Computed values

single Y adatom on θ-TaN(0001) carrying a complete NH layer on the next N sites by RPBE (remark: the same calculation in r2SCAN+rVV10 missed its lab check on metal adatoms; it has partly or wholly broken a bond of the surface; an idealized termination) => energy change on adsorbing an isolated atom on the surface (negative if bound) -4.903 eV
one silver atom adsorbed on the bare (0001) face of β-phase Si<sub>3</sub>N<sub>4</sub> by r²SCAN+rVV10 (remark: this method missed its lab check on metal adatoms; it lies within the top layers, so is no ordinary adatom; the surface is metastable, as it has a lower form) => energy change on adsorbing an isolated atom on the surface (negative if bound) -2.507 eV
a single Cu adatom on two layers of pseudomorphic Cu on Mo(110) by r²SCAN+rVV10 (remark: this method missed its lab check on metal adatoms; the adatom is partly embedded, or the surface buckles under it; the added element's arrangement is assumed) => energy change on adsorbing an isolated atom on the surface (negative if bound) -3.854 eV
a single Sn adatom on Si(111), with one Cl on each top Si atom by rev-vdW-DF2 (remark: the same calculation in r2SCAN+rVV10 missed its lab check on metal adatoms; the adatom is metastable, as it's lower once it enters or rearranges the surface) => energy change on adsorbing an isolated atom on the surface (negative if bound) -1.124 eV